YSc4 [I4/mmm, tetragonal], (110) surface plane, 9.3 Å film by r2SCAN -> work function 2.78 eV
Hf2N2Se [Immm, orthorhombic], (100) surface plane, 12.4 Å film by HSE06 -> computed band gap 1.39 eV
IrAg2CuAl4 [P3m1, trigonal] by HSE03 -> density of states within about 0.4 eV of the Fermi level 0.218 states/eV per atom
MnAsSe [P21/c], (001) surface, 8.0 Å film by LDA -> density of states within about 0.2 eV of the Fermi level 0.626 states/eV per atom, spin polarisation near the Fermi level -20.50 %, largest spin moment on one atom 2.428 μB